First-principles data

With r2SCAN meta-GGA, we obtain for Li6CuB4O10 (P-1, #2) a cv at 298 K of 1.05 kJ/(kg K). Calculations on Ca2MgBiSb (Cmc21, #36) with r2SCAN+rVV10 yield a cv at 298 K of 0.274 kJ/(kg K). With r2SCAN+U, we obtain for nickel metaphosphate (C2/c, #15) a cv at 298 K of 0.647 kJ/(kg K). With r2SCAN+U, we obtain for ZnV3O7 (P-1, #2) a cv at 298 K of 0.615 kJ/(kg K). Calculations on KFe3(SO4)2(OH)6 (R-3m, #166) with r2SCAN+U yield a cv at 298 K of 0.778 kJ/(kg K). Calculations on aluminium vanadate (P-1, #2) with r2SCAN meta-GGA yield a cv at 298 K of 0.713 kJ/(kg K). Calculations on LaYTe3 (Cmcm, #63) with r2SCAN+rVV10 yield a cv at 298 K of 0.199 kJ/(kg K). Calculations on sodium tetrahydroxyborate (P21/c, #14) with r2SCAN+rVV10 yield a cv at 298 K of 1.19 kJ/(kg K). Calculations on MgSnF4 (P-1) with r2SCAN meta-GGA yield a cv at 298 K of 0.590 kJ/(kg K). With r2SCAN meta-GGA, we obtain for copper molybdate-III (P-1, #2) a cv at 298 K of 0.497 kJ/(kg K). With r2SCAN+rVV10, we obtain for lead tetrafluoride (I4/mmm, #139) a cv at 298 K of 0.380 kJ/(kg K). With r2SCAN+rVV10, we obtain for C4H11GaN2S2 (P21/c, #14) a cv at 298 K of 0.806 kJ/(kg K).